Simulation summary

According to PBEsol on r²SCAN geometries, V migration by the vacancy mechanism in Ti2CN (space group I41/amd) (an ordered alloy, on Ti's site, paired with a vacancy of Ti) (remark: the same calculation in r2SCAN missed its lab check) has a Q at fixed vacancy concentration of 4.27 eV.
According to RPBE on r²SCAN geometries, Os diffusion via vacancies in TaC (space group Fm-3m) (on C's site, paired with a vacancy of C) (remark: the same calculation in r2SCAN missed its lab check) has a Q at fixed vacancy concentration of 2.30 eV.